NbMo2C3 (P-62c) was studied in RPA@r2SCAN, where its ΔE_mix vs. P-6m2 MoC and P-6m2 NbC equals 5.934 meV per atom.